Formula & Theory & Shortest distance across [Å] & Interface dipole [eV] \\
\hline
cubic LaPt$_2$(111)/cubic MgSe$_2$(100) interface & r²SCAN+rVV10 & 2.56 & -0.796 \\
cubic Nb(100)/orthorhombic ZnSiN$_2$(010) interface & r²SCAN+rVV10 & 2.10 & -0.743 \\